According to HSE06 ΔSCF on r2SCAN+rVV10 geometries, a surface C atom (bonded to 4 Si; 1.5 Å below the surface's top heavy atom; one of 8 alike) of bare 4H-SiC(11-20) has a core-level C 1s binding energy (from the vacuum level, calibrated to one measured line) of 288.07 eV and a core-level C 1s binding-energy shift (relative to the substrate's own line) of 0.17 eV. At the HSE06 ΔSCF on r2SCAN+rVV10 geometries level, a C atom (in C2H5; bonded to 2 H and C, and to Si of the surface) of reacted C2H4 (turned into C2H5 (with H from the slab, on Si)) on Si(111) with a full monolayer of H, one bound to each top Si atom (adsorbate coverage of 0.87 per nm²) (remark: other products may be lower) shows a core-level C 1s binding energy (from the vacuum level of the adsorbate-free surface, calibrated to one measured line) of 288.80 eV. At the HSE06 ΔSCF on r2SCAN+rVV10 geometries level, a C atom (bonded to H and 2 C; one of 5 alike) of intact adsorbed aniline on dried amorphous SiO2, with strained, exposed Si and 1.4 free OH per nm² (coverage 0.69 per nm²) (remark: its lab check passed, but had no case like this; one small patch, and a learned potential made the glass; the surface is metastable, as it has a lower form) shows a core-level C 1s binding energy (from the vacuum level of the adsorbate-free surface, calibrated to one measured line) of 290.72 eV. At the r2SCAN ΔSCF on r2SCAN+rVV10 geometries level, a C atom (bonded to 3 H and Si; one of 3 alike) of intact adsorbed SiMe3Cl on pristine AlN(101̄0) (adsorbate coverage of 1.08 per nm²) (remark: its lab check passed, but had no case like this; at best metastable, as a reacted form is lower) shows a core-level C 1s binding energy (from the vacuum level of the adsorbate-free surface, calibrated to one measured line) of 289.71 eV. At the r2SCAN ΔSCF on r2SCAN+rVV10 geometries level, a C atom (bonded to 2 H, N and C; C-N 1.48 Å, C-C 1.54 Å) of intact adsorbed trimethyl(pyrrolidino)silane on O-precovered Ru(0001) (0.25 ML, hcp sites, 2×2) (adsorbate coverage of 0.99 per nm²) (remark: its lab check passed, but had no case like this; the hole is probably overscreened in this small cell) shows a core-level C 1s binding energy (from the Fermi level, calibrated to one measured line) of 285.46 eV. At the RPBE ΔSCF on r2SCAN+rVV10 geometries level, a C atom (bonded to H and 2 C; C-C 1.35 to 1.46 Å; the higher in binding energy of 2 such) of gaseous 1-methylcyclopentadiene (MeCpH) (isolated molecule) shows a core-level C 1s binding energy (from the vacuum level, calibrated to one measured line) of 290.06 eV and a core-level C 1s binding-energy shift (relative to C bonded to 4 H in gaseous CH4) of -0.78 eV. According to r2SCAN ΔSCF on r2SCAN+rVV10 geometries, a C atom (in C4F5; bonded to 2 C, and to Ti of the surface) of reacted hexafluorobutadiene (split into C4F5 (on Ti) and F (on Ti)) on pristine TiN(100) (adsorbate coverage of 0.86 per nm²) (remark: its lab check passed, but had no case like this; other products may be lower) has a core-level C 1s binding energy (from the Fermi level, calibrated to one measured line) of 284.18 eV. At the RPBE ΔSCF on r2SCAN+rVV10 geometries level, a C atom (bonded to H, 2 C and Ru; one of 2 alike) of intact adsorbed RuCp2 on pristine Mo(110) (adsorbate coverage of 0.89 per nm²) (remark: its lab check passed, but had no case like this; partly dissociated, with a bond stretched by over 18%) shows a core-level C 1s binding energy (from the Fermi level, calibrated to one measured line) of 284.18 eV. According to PBEsol ΔSCF on r2SCAN+rVV10 geometries, a C atom (bonded to 3 H and N; one of 8 alike) of intact adsorbed Hf(NMe2)4 on bare MgO(100) (coverage 0.71 per nm²) (remark: its lab check passed, but had no case like this) has a core-level C 1s binding energy (from the vacuum level of the adsorbate-free surface, calibrated to one measured line) of 289.97 eV. At the PBEsol ΔSCF on r2SCAN+rVV10 geometries level, a C atom (bonded to 3 H and N; one of 2 alike) of gaseous 1-dimethylamino-2-propanol (Hdmap) (in the isolated-molecule limit) shows a core-level C 1s binding energy (from the vacuum level, calibrated to one measured line) of 291.44 eV and a core-level C 1s binding-energy shift (relative to C bonded to 4 H in gaseous CH4) of 0.60 eV. According to HSE06 ΔSCF on r2SCAN+rVV10 geometries, a C atom (bonded to 2 H and 2 C; C-C 1.50 to 1.52 Å) of gaseous (1,5-cyclooctadiene)(ethylcyclopentadienyl)iridium (Ir(EtCp)(cod)) (in the isolated-molecule limit) (remark: its lab check passed, but lacked some of these elements) has a core-level C 1s binding energy (from the vacuum level, calibrated to one measured line) of 290.67 eV and a core-level C 1s binding-energy shift (relative to C bonded to 4 H in gaseous CH4) of -0.17 eV. At the PBEsol ΔSCF on r2SCAN+rVV10 geometries level, a C atom (bonded to H, 2 C and Hf; one of 5 alike) of intact adsorbed HfCp(NMe2)3 on amorphous HfO2 with 6.7 OH per nm² (coverage 0.84 per nm²) (remark: its lab check passed, but had no case like this; one small patch, and a learned potential made the glass; at best metastable, as a reacted form is lower; a bond of the surface opens) shows a core-level C 1s binding energy (from the vacuum level of the adsorbate-free surface, calibrated to one measured line) of 289.28 eV. According to PBEsol ΔSCF on r2SCAN+rVV10 geometries, a C atom (in C3H8N; bonded to 3 H and N) of the adsorbed product of the step Hf(NEtMe)4 → Hf(NEtMe)3* + NEtMe* on bare (0001) face of beta-Si₃N₄ (adsorbate coverage of 0.67 per nm²) (remark: its lab check passed, but had no case like this; the surface is metastable, as it has a lower form; the product may have lower forms) has a core-level C 1s binding energy (from the vacuum level of the adsorbate-free surface, calibrated to one measured line) of 290.41 eV. According to RPBE ΔSCF on r2SCAN+rVV10 geometries, a C atom (bonded to O and Co; C-O 1.14 Å, C-Co 1.80 Å; one of 2 alike) of intact adsorbed Co(CO)3(NO) on adsorbate-free (111) surface of CoSi₂ with Si/Co/Si as its top three atomic layers (adsorbate coverage of 0.91 per nm²) (remark: its lab check passed, but had no case like this; at best metastable, as a reacted form is lower) has a core-level C 1s binding energy (from the Fermi level, calibrated to one measured line) of 286.09 eV. At the PBEsol ΔSCF on r2SCAN+rVV10 geometries level, a C atom (bonded to 2 H, C and Al, and to Al of the surface) of intact adsorbed AlEt3 on pristine NiAl(110) (adsorbate coverage of 1.08 per nm²) (remark: its lab check passed, but had no case like this) shows a core-level C 1s binding energy (from the Fermi level, calibrated to one measured line) of 283.67 eV. According to RPBE ΔSCF on r2SCAN+rVV10 geometries, a C atom (in CH3Zn; bonded to 3 H and Zn) of reacted ZnMe2 (split into CH3Zn (on Ir) and CH3 (on Ir)) on pristine Ir(111) (adsorbate coverage of 0.98 per nm²) (remark: its lab check passed, but had no case like this; other products may be lower; a charge-transfer final state, so the main line may lie higher) has a core-level C 1s binding energy (from the Fermi level, calibrated to one measured line) of 282.75 eV. According to r2SCAN ΔSCF on r2SCAN+rVV10 geometries, a C atom (bonded to H and 2 C, and to 2 Ru of the surface; one of 2 alike) of intact adsorbed MgCp2 on pristine RuAl(110) (adsorbate coverage of 1.00 per nm²) (remark: its lab check passed, but had no case like this; partly dissociated, with a bond stretched by over 18%; at best metastable, as a reacted form is lower) has a core-level C 1s binding energy (from the Fermi level, calibrated to one measured line) of 284.62 eV. At the PBEsol ΔSCF on r2SCAN+rVV10 geometries level, a C atom (in C2H5S; bonded to 2 H, C and S) of reacted EtSH (split into C2H5S (on Zn) and H (on O)) on bare amorphous InGaZnO4 (coverage 0.86 per nm²) (remark: its lab check passed, but had no case like this; one small patch, and a learned potential made the glass; other products may be lower) shows a core-level C 1s binding energy (from the vacuum level of the adsorbate-free surface, calibrated to one measured line) of 291.05 eV. At the PBEsol ΔSCF on r2SCAN+rVV10 geometries level, a C atom (bonded to H and 2 C, and to Ni of the surface) of intact adsorbed thiophene on bare NiSi(010), in the setting Pnma, whose b is the shortest axis (coverage 0.89 per nm²) (remark: its lab check passed, but had no case like this; the thin slab distorts; the surface is metastable, as it has a lower form) shows a core-level C 1s binding energy (from the Fermi level, calibrated to one measured line) of 284.72 eV. At the PBEsol ΔSCF on r2SCAN+rVV10 geometries level, a C atom (in C9H24HfN3; bonded to 2 H, N and C; one of 3 alike) of the adsorbed product of the step O-H* + Hf(NEtMe)4 → O-Hf(NEtMe)3* + HNEtMe on hydroxylated (010) face of beta-Ga₂O₃ bearing 5.8 terminal and 5.8 bridging OH groups per square nanometer (adsorbate coverage of 0.73 per nm²) (remark: its lab check passed, but had no case like this; the product may have lower forms) shows a core-level C 1s binding energy (from the vacuum level of the adsorbate-free surface, calibrated to one measured line) of 289.82 eV. At the r2SCAN ΔSCF on r2SCAN+rVV10 geometries level, a C atom (in C2H5S; bonded to 3 H and C) of reacted EtSH (split into C2H5S (on La) and H (on O)) on hydroxylated (0001) surface of hexagonal La₂O₃ with 10.0 OH groups per nm² (adsorbate coverage of 0.83 per nm²) (remark: its lab check passed, but had no case like this; one of several forms of this termination; the surface is metastable, as it has a lower form; other products may be lower; a little less sure, as it converged slowly) shows a core-level C 1s binding energy (from the vacuum level of the adsorbate-free surface, calibrated to one measured line) of 288.81 eV. According to RPBE ΔSCF on r2SCAN+rVV10 geometries, a C atom (in CH3; bonded to 3 H, and to 3 W of the surface) of reacted SiMe2(NMe2)2 (split into C5H15N2Si (on W) and CH3 (on W)) on bare W(110) (coverage 0.88 per nm²) (remark: its lab check passed, but had no case like this; other products may be lower) has a core-level C 1s binding energy (from the Fermi level, calibrated to one measured line) of 284.56 eV. According to HSE06 ΔSCF on r2SCAN+rVV10 geometries, a C atom (bonded to 3 H and S; one of 2 alike) of gaseous dimethyl disulfide (Me2S2) (in the isolated-molecule limit) has a core-level C 1s binding energy (from the vacuum level, calibrated to one measured line) of 291.12 eV and a core-level C 1s binding-energy shift (relative to C bonded to 4 H in gaseous CH4) of 0.28 eV. According to r2SCAN ΔSCF on r2SCAN+rVV10 geometries, a C atom (in C4H12N2Si; bonded to 3 H and N; one of 4 alike) of reacted SiH2(NMe2)2 (split into C4H12N2Si (on Rh) and 2 × H (on Rh)) on pristine Rh(111) (adsorbate coverage of 1.01 per nm²) (remark: its lab check passed, but had no case like this; other products may be lower; the hole is probably overscreened in this small cell; a charge-transfer final state, so the main line may lie higher) has a core-level C 1s binding energy (from the Fermi level, calibrated to one measured line) of 286.15 eV. At the HSE06 ΔSCF on r2SCAN+rVV10 geometries level, a C atom (bonded to H and 2 C; C-C 1.38 to 1.39 Å) of gaseous benzotriazole (isolated molecule) shows a core-level C 1s binding energy (from the vacuum level, calibrated to one measured line) of 290.80 eV and a core-level C 1s binding-energy shift (relative to C bonded to 4 H in gaseous CH4) of -0.04 eV. At the r2SCAN ΔSCF on r2SCAN+rVV10 geometries level, a C atom (bonded to 3 H and N; one of 2 alike) of intact adsorbed 1,3-dimethylimidazol-2-ylidene on pristine Cu(111) (adsorbate coverage of 1.14 per nm²) (remark: its lab check passed, but had no case like this; the hole is probably overscreened in this small cell) shows a core-level C 1s binding energy (from the Fermi level, calibrated to one measured line) of 286.26 eV. According to r2SCAN ΔSCF on r2SCAN+rVV10 geometries, a C atom (bonded to 3 H and N) of intact adsorbed MeNH2 on amorphous Al₂O₃ with 7.2 OH groups/nm² (adsorbate coverage of 0.90 per nm²) (remark: one small patch, and a learned potential made the glass; the surface is metastable, as it has a lower form) has a core-level C 1s binding energy (from the vacuum level of the adsorbate-free surface, calibrated to one measured line) of 291.80 eV. According to RPBE ΔSCF on r2SCAN+rVV10 geometries, a C atom (bonded to 3 H and O; one of 3 alike) of gaseous trimethoxy(methyl)silane (SiMe(OMe)3) (in the isolated-molecule limit) has a core-level C 1s binding energy (from the vacuum level, calibrated to one measured line) of 292.08 eV and a core-level C 1s binding-energy shift (relative to C bonded to 4 H in gaseous CH4) of 1.24 eV. According to HSE06 ΔSCF on r2SCAN+rVV10 geometries, a C atom (in CO2; bonded to 2 O, and to Ge of the surface) of reacted CO2 (inserted into a surface Ge-Si bond) on Si0.5Ge0.5(100), with OH on each dimer's Si and H on its Ge, on alternate sides of the row (coverage 0.82 per nm²) (remark: one random arrangement of the alloy; other products may be lower; less sure, as electrons probably drifted into a level that the hole pulls down) has a core-level C 1s binding energy (from the vacuum level of the adsorbate-free surface, calibrated to one measured line) of 292.18 eV.